Computed values

Formula  System  Method  Remark  Binding energy of H relative to an interstitial H 8.3 Å into the Si$_{0.75}$Ge$_{0.25}$, E$_{F}$ at the VBM of Si$_{0.75}$Ge$_{0.25}$ (positive = bound) [eV]  Energy gained by moving H from an interstitial site 8.3 Å into Si$_{0.75}$Ge$_{0.25}$ to the bound site, E$_{F}$ at the gap centre of Si$_{0.75}$Ge$_{0.25}$ [eV]  Binding energy (positive if bound) relative to interstitial H 8.3 Å into the Si$_{0.75}$Ge$_{0.25}$, Fermi level at the CBM of Si$_{0.75}$Ge$_{0.25}$ [eV]
SiO$_{2}$/Si$_{0.75}$Ge$_{0.25}$(001) strained to Si  Si dangling bond (backed by two Si and one Ge, a centre of the Pb family) with added H near the interface, located in Si$_{0.75}$Ge$_{0.25}$, interface 1 at a distance of 0.9 Å  HSE06  one site in one model; a lower structure may be missing; this method missed its lab check  2.27  2.73  1.92